Calculated properties

MgRuGa [I4mm], (110) surface plane, t_film = 6.7 Å / r²SCAN / average nearest-neighbor distance ⟨dNN⟩ 2.572 angstrom / extent of the slab's atomic coordinates along the surface normal 4.665 angstrom / shortest interatomic distance 2.435 angstrom
Ti6NiAl2 [P-62m], neutral Ti vacancy (V_Ti) (14-fold site), 27 atoms/cell / PBEsol / DOS within ~0.4 eV of EF 1.200 states/eV per atom
monoclinic InVO4 [C2/m], Ge substituting for In (site 2 of 2), 1 in 4 / HSE06 / energy of substitution 1.95 eV
ordered TiIn0.5Ga0.5 [P4/mmm] / HSE06 / DOS within ~0.4 eV of EF 0.485 states/eV per atom
Au7CuSn8 [P-3m1], neutral Au vacancy (V_Au) (site 2 of 4), supercell size: 48 atoms, reference: pure elements / r²SCAN / formation energy 0.83 eV
HfTi2Ge2 [P4/mbm], (100) surface, 10.4 Å film / PBEsol / DOS within ~0.2 eV of EF 0.989 states/eV per atom
half-Heusler VRuSb [F-43m], (110) surface, 6.3 Å film / r²SCAN / average nearest-neighbor distance ⟨dNN⟩ 2.484 angstrom / extent of the slab's atomic coordinates along the surface normal 4.715 angstrom / shortest interatomic distance 2.339 angstrom
Hf3Ti2C5 [Immm], neutral Hf vacancy (site 2 of 2), 30-atom cell / r²SCAN / average outward relaxation of the first-neighbor shell around the defect 0.066 angstrom / maximum host-atom displacement 0.074 angstrom
Hf2Zr3Rh3 [Immm], (100) surface, 5.1 Å film / HSEsol / calculated E_gap 0.00 eV
Mo3VS5Se3 [P3m1], neutral Mo vacancy (site 1 of 3), 36-atom cell / HSE06+D3(BJ) / largest atomic spin magnetic moment 1.120 μ_B
HfTiPd4Al2 [P-6m2] / PBEsol / C33 275.8 GPa / C44 32.08 GPa / Poisson's ratio (Hill) 0.363 / longitudinal wave velocity of the polycrystalline aggregate 5.056 km s⁻¹ / transverse wave speed cT in a polycrystalline solid 2.344 km s⁻¹ / Debye characteristic temperature from elastic data 311.6 K
CdHg2Se2Te [Cmc21], (110) surface plane, t_film = 6.6 Å / SOGGA / E_vac − E_VBM 5.39 eV
Pt7Al [Fm-3m], Ga substituting for Al, 1 in 4 / r²SCAN / unit cell dimension a 7.842 angstrom / average distance from the impurity site to the 12 nearest atoms 2.791 angstrom / per-atom volume change ΔV/V0 0.148 %
rock-salt HfC, Hf-site Pd (Pd_Hf), Pd doping level: 25% / r²SCAN / DOS within ~0.4 eV of EF 0.428 states/eV per atom
Ti5NbCN5 [P3m1], neutral C self-interstitial (C_i), supercell size: 48 atoms, reference: pure elements / HSE06 (remark: doubtful: it includes the strain energy of another functional's geometry) / formation energy 7.06 eV
PdAg2F5 [C2/c] / PBEsol / E_form -1.10 eV per atom
Sr2PdTeO6 [C2/m], Sr-site Na (Na_Sr), 1 out of 6 / r2SCAN-L / total spin moment ms of the cell 1 μ_B / largest atomic spin magnetic moment 0.173 μ_B
Au3Ge2 [P-1], (010) surface plane, t_film = 5.3 Å / LDA / E_vac − EF 4.81 eV
Mo3Te4 [R-3], Cu substituting for Mo, 1 in 12 / r2SCAN+rVV10+SOC (remark: doubtful: it includes the strain energy of another functional's geometry) / energy of substitution 1.22 eV
YPd5Al2 [I4/mmm], (100) surface, 10.2 Å film / HSE06 / E_vac − EF 4.28 eV
GeAsSe [C2/m] / r2SCAN+D3(BJ)-ATM / E_form -0.14 eV per atom
Cd2Zn2S3Te [P3m1], Se substituting for Te (next to 1 Cd and 3 Zn), 1 in 6 / HSE06 (remark: doubtful: it includes the strain energy of another functional's geometry) / energy of substitution -0.67 eV
Ca3Ir2Si4 [C2/m], Ca-site Na (Na_Ca) (8-fold site), 1 out of 9 / LDA / DOS within ~0.4 eV of EF 0.399 states/eV per atom
KAgSe [P4/nmm] / PBEsol / bulk modulus B0 31 GPa